Calculated properties

1. HCl* → Cl* + H* on Cl-precovered Ru(0001) (7.9 Cl atoms/nm²), surface cell area 1.02 nm²: RPBE//rev-vdW-DF2 activation barrier relative to the adsorbed reactant 0.95 eV, activation energy of the reverse reaction from the separately adsorbed products 0.58 eV, E_a,app (from the gas-phase reactant) 1.03 eV
2. dissociation step *CHCHCC → *C2H2 + *C2 on the (321) facet of Mo: RPBE//rev-vdW-DF2 activation barrier relative to the adsorbed reactant 0.95 eV
3. the reaction Ti(CH3)2Cp2* → Ti(CH3)2(Cp)* + (Cp)* on Si-terminated C54-TiSi2(111): rev-vdW-DF2 (remark: this method missed its lab check; a much lower path may exist; DFT didn't follow the whole path) activation barrier relative to the adsorbed reactant 1.14 eV, E_a,app (from the gas-phase reactant) 0.47 eV
4. the reaction Ir(cyclo[C(CHCH3)CHCHCHCH])(CO)2* → Ir(CO)2* + cyclo[C(CHCH3)CHCHCHCH]* on Ir(111): rev-vdW-DF2 (remark: this method missed its lab check) activation barrier relative to the adsorbed reactant 0.65 eV
5. elementary step C2H6* → 2CH3* on the Rh(111) surface: r2SCAN+rVV10//rev-vdW-DF2 (remark: the same calculation in rev-vdW-DF2 missed its lab check; the slab's lower magnetic state isn't used) activation barrier relative to the adsorbed reactant 1.96 eV, E_a,app (from the gas-phase reactant) 1.56 eV